DFT results

hydrogen interstitial (H_i) in a-In-Ga-Zn-O with In:Ga:Zn = 2:3:1 was studied in DD-PBE0 (remark: a learned potential made the glass; not checked against measurements; only 13 of 32 sites gave a value; in r2SCAN it would probably ionise first at some sites; a larger cell would probably lower r2SCAN's barrier at some sites), where its σ over sites of the lowest single-hop barrier for metal-bonded H to hydroxyl, charge -1 equals 0.38 eV.
A Zn atom (neighbours O at 1.85, 1.86 and 2.00 Å; nearest metal Ga at 3.13 Å; 4.3 Å from the defect) at interstitial H (charge 0; as H on metal; nearest metals In at 1.8 Å, Ga at 3.0 Å, Ga at 3.6 Å, Zn at 3.6 Å and Zn at 4.3 Å) in reduced-density amorphous InGaZnO4 (ρ = 4.75 g cm⁻³) was studied in HSE06 on r2SCAN geometries (remark: a learned potential made the glass; the structure isn't a minimum in HSE06; the isotropic part lacks core polarization; this form is never the stable one in HSE06), where its ⁶⁷Zn Fermi contact coupling constant equals -11.9 MHz, its ⁶⁷Zn hyperfine tensor eigenvalue closest to zero equals -9.1 MHz, its intermediate-magnitude principal component of the zinc-67 hyperfine interaction equals -11.8 MHz and its largest-magnitude principal component of the zinc-67 hyperfine interaction equals -14.9 MHz.
Within LC-ωPBE-D3(BJ)/SMD//B3LYP-D4, HF + Si2H6 → SiH3F + SiH4 (in water) (1 M undissociated species in pure water, implicit solvent only) (remark: checked against only a few measurements; the continuum hydrates HF too weakly) is found to have a reaction Gibbs energy ΔrG at 25 °C of -101.3 kJ/mol.
Li7Sn2 (space group Cmmm) (structure optimized with r2SCAN, axes chosen so that b > a > c) was studied in r2SCAN + spin-orbit coupling, where its ballistic conductance per unit area across the (111) plane equals 0.197 ×10¹⁵ S/m².
Within PBE0-D3(BJ)//ωB97X-D3(BJ), the SOCl + Cl⁻ channel of DEA to gaseous SOCl2 (remark: not checked against measurements) is found to have a thermochemical threshold at 0 K of -1.33 eV.
an intermediate of the gas-phase reaction Hf(N(CH3)2)3Cp + cyclo[OSiH2OSiH2] → Hf(OSiH2OSiH2N(CH3)2)(N(CH3)2)2Cp (singlet, with both the old and the new bonds; second reactant: a molecular model of a siloxane ring of two Si; surface modeled: silica) was studied in ωB97M-V//ωB97X-D3(BJ) (remark: not checked against measurements), where its ΔH(298 K) relative to separated reactants equals -122.5 kJ/mol.
Within HISS, hydrogen interstitial (H_i) in a-In-Ga-Zn-O with In:Ga:Zn = 4:1:1 (174-atom cell, configuration 1, Fermi energy at the conduction band edge, ½H2 reference) (remark: a learned potential made the glass; not checked against measurements) is found to have a site-minimum formation energy, charge +1 of -1.44 eV and a lowest formation energy over sites at charge -1, considering only hydride configurations at -1 of 0.70 eV.
Within r²SCAN, He in an interstitial site at the intrinsic (111) stacking fault in Rh (space group Fm-3m) (remark: not checked against measurements) is found to have a segregation energy at the lowest-energy site in the fault (negative = bound) of -0.212 eV.
CH2CHCH* on Si-terminated NiSi2(111) was studied in optB88-vdW//rev-vdW-DF2 (remark: the same calculation in rev-vdW-DF2 missed its lab check), where its reaction energy of formation from gaseous CH4 and gaseous H2 equals 2.64 eV.
Within ωB97M-V//ωB97X-D3(BJ), the gas-phase dissociation GaMe2Cl⁻ → GaMe2 + Cl⁻ (remark: not checked against measurements) is found to have an energy of dissociation at 0 K of 1.53 eV.
Within r2SCAN-D4//ωB97X-D3(BJ), the gas-phase DI channel e⁻ + OsOCl2 → 2e⁻ + OsOCl⁺ + Cl (remark: not checked against measurements; includes a large, rough spin-orbit shift; a ground state's spin is unsure) is found to have a thermochemical threshold at 0 K of 12.99 eV.
Within r2SCAN ΔSCF on r2SCAN+rVV10 geometries, a C atom (in C2H5S; bonded to 3 H and C) of the adsorbed product of the step EtSH → SEt* + H* (EtSH dissociates at a bond to H) on clean Ru(0001) surface (surface coverage 0.99 nm⁻²) (remark: its lab check passed, but had no case like this; the product may have lower forms) is found to have a binding energy of the C 1s photoemission line (zero at the Fermi level, calibrated using one measured line) of 284.99 eV.
An H atom (neighbours In at 1.85 Å (which has 4 O), In at 1.99 Å (5 O); nearest O at 2.75 and 2.79 Å) at an O vacancy holding one H (charge +1; as H on metal; the missing O was bonded to 2 In, 1 Ga and 1 Zn; nearest metals In at 2.0 Å, In at 2.2 Å, Ga at 2.3 Å, Zn at 2.9 Å and Ga at 3.3 Å) in amorphous In-Ga-Zn-O (In:Ga:Zn = 3:1:2) was studied in HSE06 on r2SCAN geometries (remark: such values missed their lab check, which had only other elements; a learned potential made the glass), where its C_Q(²H) equals 0.059 MHz and its quadrupole asymmetry parameter η equals 0.22.
Within HSE06-D3(BJ)//r2SCAN+rVV10, the reaction Zn* + 2 Cl* + 2 C2H6(g) → Zn vacancy + Zn(C2H5)2(g) + 2 HCl(g) at a top Zn atom (originally bonded to 4 Cl) on exposed (100) plane of delta-phase ZnCl2 (1.82 nm^2 surface supercell) (remark: r2SCAN+rVV10 missed its lab check on which materials etch) is found to have an overall ΔE per removed atom of 5.94 eV.
B2 ZrRu (space group Pm-3m) (r2SCAN structure) was studied in LAK, where its mean Fermi velocity vF equals 8.29 ×10⁵ m/s.
The 10 non-hydroxyl O atoms (those within 4 Å of the defect) at interstitial H (charge -1; as a hydroxyl; nearest metals Zn at 2.3 Å, Zn at 2.4 Å, Ga at 2.5 Å, Zn at 2.5 Å and Zn at 2.6 Å) in amorphous Ga-Zn oxide (Ga:Zn = 1:5) was studied in r²SCAN (remark: not checked against measurements; a learned potential made the glass; it may ionize in a larger cell; metals trap two of the electrons, and in HSE06 such forms are almost never as stable as charge +1; includes a lasting rearrangement of the glass; without the cell's charged background, about 0.2 eV higher per unit of positive charge), where its average defect-induced change in the initial-state O 1s binding energy of the same atoms equals -0.10 eV.
Within r²SCAN, off-center F on the Ru site in Ru-Al compound RuAl (space group No. 221) (remark: not checked against measurements) is found to have a formation energy above that of the most favorable F site, at the Ru-rich extreme where the formation energy of a native defect falls to zero of 0.00 eV, a formation energy above that of the most favorable F site, at the Al-rich extreme where the formation energy of a native defect falls to zero of 0.00 eV and a ΔEf relative to the most stable F site (midpoint chemical potentials) of 0.00 eV.
Within rev-vdW-DF2, the (111) surface of TiSi2 (space group Fddd) (outer planes as cut: Ti/Si/Si/Si at depths of 0.0/0.3/1.3/1.5 Å, axes: 4.8 × 8.3 × 8.5 Å) (remark: not checked against measurements) is found to have a surface energy of 2.37 J/m².
Within r2SCAN+rVV10, tetragonal (P42/nmc) HfO2 with Ta on 3.12% of the cation sites and N on 1.56% of the anion sites (stress-free, one quasi-random Hf31TaO63N cell) (remark: the tetragonal cell is distorted, and is tetragonal only on average; the atoms moved further after the cell was relaxed, which leaves some stress) is found to have a cell volume normalized per cation site of 33.21 Å^3.
the reaction CH3C(CH3)OH* → CH3C(CH2)OH* + H* on Ir(111) was studied in harmonic transition-state theory on r2SCAN+rVV10//rev-vdW-DF2 (remark: the same calculation in rev-vdW-DF2 missed its lab check on barriers), where its log10 of the forward rate constant in s⁻¹ at 200 °C equals 9.2, its log10 of the forward rate constant in s⁻¹ at 300 °C equals 9.8, its log10 of the forward rate constant in s⁻¹ at 400 °C equals 10.2 and its log₁₀(k_−1/s⁻¹), reverse step, per site with θ = 1 for each reacting adsorbate, T = 300 °C equals 5.8.
Within ωB97M-V//ωB97X-D3(BJ) (ωB97X-V for some structures), the reactant complex of the gas-phase oxidative addition Ru(PhEt) + HCl → RuH(PhEt)Cl (triplet; PhEt: ethylbenzene) (remark: not checked against measurements) is found to have a ΔH(298 K) relative to separated reactants of -43.3 kJ/mol.
rutile-phase TiO2 containing 2 Y in place of Ti and 2 F in place of O per 8 formula units (most stable of the configurations considered, sp. gr. P1, a ≤ b (ideal rutile axes), single domain at 0 K, cell fixed at its stress-free shape and volume) was studied in LDA (remark: the same calculation in r2SCAN+rVV10 missed its lab check; the rutile cell is partly reconstructed; undoped rutile TiO2 comes out much too soft), where its dielectric constant along c between fields of ±1 MV/cm equals 51.7, its change in c-axis polarization on applying 1 MV/cm along c with the stiffer polarity equals 4.48 μC cm⁻², its U_stored (1 MV/cm, E ∥ c, stiffer polarity) equals 2.23 J/cm³, its field-induced polarization at 1 MV/cm along c (softer field polarity) equals 4.49 μC cm⁻² and its stored energy density at 1 MV/cm along c (softer field polarity) equals 2.23 J/cm³.
the transition state of the gas-phase ligand exchange Cu(P(CH3)3)(acac) + AlH3 → CuH(P(CH3)3) + AlH2(acac) (singlet path, step 2 of 2; acac: acetylacetonate) was studied in ωB97X-D3(BJ), where its imaginary frequency magnitude equals 115 cm⁻¹, its internuclear distance R(Cu–Al) of the additional bond between the two reactant fragments equals 2.37 Å, its Mayer bond order of the extra copper–aluminum bond connecting the two reactant fragments equals 0.36, its internuclear distance R(Cu–H) of the additional bond between the two reactant fragments equals 1.76 Å, its Mayer bond order of the extra copper–hydrogen bond connecting the two reactant fragments equals 0.35 and its q_Hirshfeld (first reactant fragment) equals 0.26 e.
the reaction ZrCl2* → ZrCl* + Cl* on Si-terminated ZrSi2(021) (axes c < a < b) was studied in r2SCAN+rVV10//rev-vdW-DF2 (remark: this method puts whole depositions too far uphill), where its reaction energy with each species adsorbed separately equals 0.02 eV.
Mo(CH3)Cl2 adsorbed on Mo(110) was studied in r2SCAN+rVV10//rev-vdW-DF2 (remark: the same calculation in rev-vdW-DF2 missed its lab check; some starts fell apart, so it may be short-lived), where its energy of formation from Mo(s), CH4(g), HCl(g) and H2(g) equals -2.68 eV.
Bi cluster with 6 atoms on H-covered Si(111), at one H per top Si atom (lowest-energy structure found, unreacted with the surface) was studied in rev-vdW-DF2 (remark: the same calculation in r2SCAN+rVV10 missed its lab check), where its per-atom atomisation energy of the adsorbed cluster into gas-phase atoms, leaving the clean slab equals 2.32 eV, its splitting energy into 4-atom + 2-atom adsorbed clusters equals 1.31 eV and its splitting energy into 3-atom + 3-atom adsorbed clusters equals 2.62 eV.
dissociation of adsorbed Al(CH3)2I into adsorbed Al(CH3)2 and an adsorbed I atom on Al-terminated γ-TiAl(110) was studied in harmonic transition-state theory on r2SCAN+rVV10//rev-vdW-DF2 (remark: the same calculation in rev-vdW-DF2 missed its lab check on barriers; no saddle, as the path falls straight to the products; the slab's lower magnetic state isn't used; a reactant or product has no intact minimum; further bonds break past the saddle), where its log₁₀(k_−1/s⁻¹), reverse step, per site with θ = 1 for each reacting adsorbate, T = 300 °C equals 13.1.
Within r2SCAN-D4//ωB97X-D3(BJ), the gas-phase dissociative electron attachment e⁻ + Ge(OH)(hfac) → Ge(OH) + hfac⁻ (hfac: hexafluoroacetylacetonato) (remark: not checked against measurements) is found to have a thermochemical threshold at 0 K of 0.19 eV.
Within HSE06 on r2SCAN geometries, an O atom (bonded to 2 Ga and 1 Zn at 1.86 to 1.92 Å) in amorphous In-Ga-Zn-O (In:Ga:Zn = 1:1:2) (quenched structure 4, no defects) (remark: such values missed their lab check; a learned potential made the glass) is found to have a ¹⁷O quadrupole coupling constant (C_Q) of 3.74 MHz.
Within CCSD(T)//ωB97X-D3(BJ), dissociative ionization of gaseous HfI by electron impact to form Hf⁺ + I + 2 e⁻ (remark: not checked against measurements; includes a large, rough spin-orbit shift; an atom's spin-orbit lowering may be too small) is found to have a thermochemical threshold at 0 K of 9.89 eV.
V_O in a-In-Ga-Zn-O (In:Ga:Zn = 2:1:1) (171-atom cell, configuration 2, Fermi energy at the conduction band edge, ½O2 reference) was studied in HSE06 (remark: a learned potential made the glass; not checked against measurements; corrected for the glass's own relaxation), where its sum of the lowest formation energy and the long-range migration barrier, charge +2 equals 2.94 eV.
One impact of a neutral 15 eV He atom on clean W(100) surface (projectile launched perpendicular to the surface, aimed to miss one top-layer tungsten atom by 1.45 Å and another by 1.70 Å, 0 K target, depths taken from the highest host atom, negative above it) was studied in r2SCAN molecular dynamics (remark: one trajectory, not a mean), where its potential energy change at 89.4 fs equals 1.65 eV.